## monoclinic CuInSeS (#9)
DFT (PBEsol) results
transverse speed of sound in a polycrystal: 2.142 km/s
elastic Debye temperature: 254.3 K

## rhombohedral Nb2Cr3Co (#166), neutral Cr-on-Co antisite, 24-atom cell, μi = μi(pure element)
DFT (PBEsol) results
formation energy: 0.30 eV

## Ta3Pd (Pm-3n)
DFT (r2SCAN) results
volume: 17.3 Å³/atom

## monoclinic SrMg3Cu(001) slab (#11), t_film = 13.7 Å
DFT (r2SCAN) results
work function: 3.70 eV

## Y4C5 (Pbam), Ge substituting for C (site 3 of 3), 1 in 20
hybrid DFT (HSE06) results
density of states within about 0.4 eV of the Fermi level: 0.234 states/eV per atom

## tetragonal Sc4Bi4TeSe3 (#107)
DFT (PBEsol) results
formation energy: -0.86 eV/atom

## Zr6In2N (Fm-3m)
HSE12s results
density of states within about 0.4 eV of the Fermi level: 0.829 states/eV per atom

## hexagonal CaYPt4In2(11-20) slab (#187), t_film = 11.3 Å
BEEF-vdW results
remark: doubtful: it includes the strain energy of another functional's geometry
surface energy: 1.02 J/m2

## B3 BeS, C incorporated on the Be sublattice, substituted fraction x = 1/27
optPBE-vdW results
calculated widest gap near the Fermi level: 1.294 eV
calculated gap between filled and empty levels: 1.294 eV
experiment: undoped BeS (F-43m): band gap 5.5 eV

## cubic Cu2Sn3Pb (#224)
PBEsol+D3 results
calculated band gap: 0.00 eV

## monoclinic Ca3Ag8Ga (#8), neutral vacant Ca site (next to 12 Ag, 3 Ca and 1 Ga), 36-atom cell, μi = μi(pure element)
DFT (PBEsol) results
formation energy: 1.71 eV

## Rb2TcBr2I4 (C2/m), (001) surface, 12.6 Å film
DFT (r2SCAN) results
mean distance to the nearest neighbour: 2.826 Å
distance between the film's outermost nuclei: 9.586 Å
shortest distance between two atoms: 2.477 Å

## monoclinic AlGa2Si3P3 (#8)
DFT (r2SCAN) results
remark: doubtful
mean electron effective mass: 0.34 m_e

## monoclinic TaMo3S4Se4 (#6)
HSE06+D3(BJ) results
calculated band gap: 0.00 eV

## monoclinic K2ZrF6 (#15), Br incorporated on the F sublattice (5-fold site), substituted fraction x = 1/24
revM06 results
calculated widest gap near the Fermi level: 7.891 eV
calculated gap between filled and empty levels: 7.891 eV

## tetragonal Ga3Al2N2P3 (#119), neutral N-on-P antisite (next to 4 Al), 50-atom cell, μi = μi(pure element)
MS-B86bl results
remark: doubtful: it includes the strain energy of another functional's geometry
formation energy: -1.13 eV

## orthorhombic In3Al2PAs4 (#44)
N12-SX results
calculated band gap: 1.55 eV

## monoclinic MgSn5Te6(010) slab (#12), t_film = 6.6 Å
hybrid DFT (HSE06) results
work function: 4.45 eV

## Sc3RhIn3Sn2 (P31m), neutral Rh-on-In antisite, 27-atom cell
DFT-LDA results
density of states within about 0.4 eV of the Fermi level: 0.458 states/eV per atom

## Cd3STe2 (P3m1), (11-20) surface, 6.6 Å film
r2SCAN+D3(BJ)-ATM results
ionization energy: 5.67 eV

## orthorhombic Ba3Ga2Ge2(010) slab (#71), t_film = 5.0 Å
hybrid DFT (HSE06) results
calculated band gap: 0.00 eV

## trigonal Pd2SbTe3 (#147), Sn incorporated on the Sb sublattice, substituted fraction x = 1/6
DFT (r2SCAN) results
lattice constant a: 8.122 Å
lattice constant c: 5.184 Å
mean distance from the doped site to its 3 nearest neighbours: 2.780 Å
change in volume per atom: 0.233 %

## tetragonal Nb3B2 (#127)
r2SCAN+D3(BJ) results
density of states within about 0.4 eV of the Fermi level: 0.288 states/eV per atom

## orthorhombic SeO2 (#26), Pb incorporated on the Se sublattice (site 2 of 2), 25% Pb doping
rVV10 results
mean distance from the doped site to its 3 nearest neighbours: 2.186 Å
change in volume per atom: 4.210 %

## triclinic Ag2PdCoF6(110) slab (#2), t_film = 9.6 Å
PBEsol+DMFT results
largest lasting moment of a d shell in the paramagnet: 2.874 μB
largest instantaneous moment of a d shell: 2.895 μB

## GeS2 (I-42d), Cu substituting for Ge, 1 in 10
mBEEF results
remark: doubtful: it includes the strain energy of another functional's geometry
substitution energy: 3.44 eV

## hexagonal Hf4SnC2Bi (#187), neutral O interstitial, 32 atoms per supercell
r2SCAN+rVV10 results
density of states within about 0.4 eV of the Fermi level: 0.346 states/eV per atom

## alpha-MgAgSb, Ge incorporated on the Sb sublattice, substituted fraction x = 1/8
PET-OMAD-S (machine-learned potential) results
substitution energy: 0.39 eV

## MoRu6 (C2/m)
optB88-vdW results
calculated band gap: 0.00 eV

## Ti6Bi2N, (0001) thin film, thickness: approx. 14 Å, indexing: ordered cell
DFT (PBEsol) results
lattice constant a: 5.943 Å
mean distance to the nearest neighbour: 2.248 Å
height between the outermost atoms: 12.56 Å

## monoclinic Sr3LaPt8 (#8)
r2SCAN+D3(BJ)+SOC results
density of states within about 0.4 eV of the Fermi level: 0.567 states/eV per atom

## zinc-blende GaN (F-43m), F substituting for N, 1 in 16
DFT (r2SCAN) results
substitution energy: 0.35 eV